With r2SCAN+rVV10, we obtain for LiNbN2 in I41/amd a ΔHf of -1.18 eV atom⁻¹.